Simulation summary

Sr2HfSnO6 [I4/m], Al substituting for Sn, 1 in 4 by DFT (PBEsol) => lattice constant a 5.677 Å, lattice constant c 8.147 Å, average nearest-neighbor distance at the 6-coordinate dopant site 1.954 Å, per-atom volume change ΔV/V0 -1.752 %